* sapphire (Al$_{2}$O$_{3}$), Cl–Ca complex ($\mathrm{Cl_{O}}$–$\mathrm{Ca_{Al}}$), charge +1, spin 1/2, about C1 symmetry, nucleus: O with 3 Al at 1.85 to 1.94 Å, 1 Ca at 2.09 Å and 1 O at 2.09 Å, 2.09 Å from the atom with the most spin: r2SCAN on HSE06 geometries (remark: in a test radical the isotropic part was over 25% off the all-electron value) Fermi contact hyperfine coupling a$_{iso}$ of ¹⁷O -93.9 MHz, ¹⁷O dipolar hyperfine coupling T (A∥ = a$_{iso}$ + 2T) -65.1 MHz
* m-HfO$_{2}$, vacancy–W complex ($\mathrm{Vac_{Hf}}$–$\mathrm{W_{Hf}}$), charge -3, spin 1/2, about C1 symmetry, nucleus: O with 3 Hf at 2.08 to 2.27 Å and 1 W at 2.31 Å, 2.31 Å from the atom with the most spin: r2SCAN on HSE06 geometries (remark: in a test radical the isotropic part was over 25% off the all-electron value) Fermi contact hyperfine coupling a$_{iso}$ of ¹⁷O -6.38 MHz, ¹⁷O dipolar hyperfine coupling T (A∥ = a$_{iso}$ + 2T) -3.02 MHz
* hafnon (HfSiO$_{4}$), Si–F complex ($\mathrm{Si_{Hf}}$–$\mathrm{F_{O}}$), charge 0, spin 1/2, about C1 symmetry, nucleus: O with 1 Si at 1.60 Å and 1 Hf at 2.15 Å, 2.45 Å from the atom with the most spin: r2SCAN on HSE06 geometries (remark: in a test radical the isotropic part was over 25% off the all-electron value) Fermi contact hyperfine coupling a$_{iso}$ of ¹⁷O -93.9 MHz, ¹⁷O dipolar hyperfine coupling T (A∥ = a$_{iso}$ + 2T) -7.95 MHz
* monoclinic ZrO2 (P21/c), N on O's site next to Sc on Zr's site, charge -1, spin 1/2, on the O site with 4 Zr at a mean 2.21 Å, about C1 symmetry, nucleus: O with 3 Zr at 2.15 to 2.28 Å and 1 Sc at 2.20 Å, 2.69 Å from the atom with the most spin: PBEsol on HSE06 geometries (remark: this charge is never the stable one) Fermi contact hyperfine coupling a$_{iso}$ of ¹⁷O -11.5 MHz, ¹⁷O dipolar hyperfine coupling T (A∥ = a$_{iso}$ + 2T) -7.79 MHz, eQV_zz/h at the ¹⁷O nucleus -1.16 MHz, Voronoi atomic spin population ρ 0.048 electrons
* cubic Y$_{2}$O$_{3}$, Hf-on-Y substitution ($\mathrm{Hf_{Y}}$), charge 0, spin 1/2, on the Y site with 6 O at a mean 2.28 Å, about C1 symmetry, nucleus: O with 4 Y at 2.21 to 2.29 Å, 4.47 Å from the atom with the most spin: HSE Fermi contact hyperfine coupling a$_{iso}$ of ¹⁷O -14.7 MHz, ¹⁷O dipolar hyperfine coupling T (A∥ = a$_{iso}$ + 2T) -3.55 MHz, Voronoi atomic spin population ρ 0.066 electrons, s-projected spin magnetization within the atom's PAW sphere 0.002 electrons, p contribution to the site's PAW-sphere spin magnetisation 0.014 electrons
* low quartz (SiO$_{2}$), Li–Mg complex ($\mathrm{Li_{i}}$–$\mathrm{Mg_{Si}}$), charge +1, spin 1, about C2 symmetry, nucleus: O with 1 Si at 1.68 Å and 1 Mg at 1.96 Å, with the most spin, mean of 2 alike: DD-PBE0 on HSE06 geometries (remark: the ground state is unsure) Fermi contact hyperfine coupling a$_{iso}$ of ¹⁷O -27.8 MHz, ¹⁷O dipolar hyperfine coupling T (A∥ = a$_{iso}$ + 2T) -68.2 MHz, eQV_zz/h at the ¹⁷O nucleus -15.7 MHz, Voronoi atomic spin population ρ 0.924 electrons
* MgO (Fm-3m), N on O's site next to N on O's site, charge -1, spin 1/2, about D2h symmetry, nucleus: O with 6 Mg at 2.07 to 2.11 Å, 3.02 Å from the atom with the most spin, mean of 4 alike: DD-PBE0 on HSE06 geometries Fermi contact hyperfine coupling a$_{iso}$ of ¹⁷O 1.14 MHz, ¹⁷O dipolar hyperfine coupling T (A∥ = a$_{iso}$ + 2T) -0.09 MHz, eQV_zz/h at the ¹⁷O nucleus 0.41 MHz, Voronoi atomic spin population ρ -0.001 electrons
* beta-Ga2O3 (C2/m), K on Ga's site, charge +2, spin 2, on the Ga site with 4 O at a mean 1.84 Å, about C1 symmetry, nucleus: O with 2 Ga at 1.85 to 1.87 Å and 1 K at 2.29 Å, 3.77 Å from the atom with the most spin: r2SCAN on HSE06 geometries (remark: a lower, rearranged state exists; the ground state is unsure; in a test radical the isotropic part was over 25% off the all-electron value) Fermi contact hyperfine coupling a$_{iso}$ of ¹⁷O -24.9 MHz, ¹⁷O dipolar hyperfine coupling T (A∥ = a$_{iso}$ + 2T) -24.1 MHz
* ZrHfO$_{4}$ (Pc, No. 7), Ta–Al complex ($\mathrm{Ta_{Hf}}$–$\mathrm{Al_{Zr}}$), polar orthorhombic phase, Hf and Zr in alternate (001) planes, charge -1, spin 1/2, about C1 symmetry, nucleus: O with 1 Ta at 2.01 Å, 1 Zr at 2.14 Å and 1 Hf at 2.16 Å, 2.01 Å from the atom with the most spin: PBEsol on HSE06 geometries Fermi contact hyperfine coupling a$_{iso}$ of ¹⁷O 3.57 MHz, ¹⁷O dipolar hyperfine coupling T (A∥ = a$_{iso}$ + 2T) -2.15 MHz, eQV_zz/h at the ¹⁷O nucleus 1.72 MHz, Voronoi atomic spin population ρ 0.027 electrons
* ZrSiO4 (I41/amd), N on O's site next to a vacancy of O, charge +2, spin 1/2, about Cs symmetry, nucleus: O with 1 Si at 1.63 Å and 2 Zr at 2.15 to 2.21 Å, 2.97 Å from the atom with the most spin, mean of 2 alike: HSE Fermi contact hyperfine coupling a$_{iso}$ of ¹⁷O -1.44 MHz, ¹⁷O dipolar hyperfine coupling T (A∥ = a$_{iso}$ + 2T) -1.17 MHz, Voronoi atomic spin population ρ 0.005 electrons, p contribution to the site's PAW-sphere spin magnetisation 0.004 electrons
* rutile GeO$_{2}$ (P4$_{2}$/mnm, No. 136), Mo-on-Ge substitution ($\mathrm{Mo_{Ge}}$), charge +1, spin 1/2, about D2h symmetry, nucleus: O with 3 Ge at 1.88 to 1.92 Å, 3.45 Å from the atom with the most spin, mean of 4 alike: r2SCAN on HSE06 geometries (remark: in a test radical the isotropic part was over 25% off the all-electron value) Fermi contact hyperfine coupling a$_{iso}$ of ¹⁷O -5.35 MHz, ¹⁷O dipolar hyperfine coupling T (A∥ = a$_{iso}$ + 2T) -1.07 MHz
* wurtzite ZnO, Tc substituting for Zn, charge +1, spin 2, about Cs symmetry, nucleus: O with 3 Zn at 2.02 to 2.04 Å and 1 Tc at 2.05 Å, 2.05 Å from the atom with the most spin: HSE Fermi contact hyperfine coupling a$_{iso}$ of ¹⁷O -0.52 MHz, ¹⁷O dipolar hyperfine coupling T (A∥ = a$_{iso}$ + 2T) 2.16 MHz, eQV_zz/h at the ¹⁷O nucleus -1.43 MHz, EFG asymmetry parameter η 0.20, Voronoi atomic spin population ρ 0.101 electrons, p contribution to the site's PAW-sphere spin magnetisation 0.041 electrons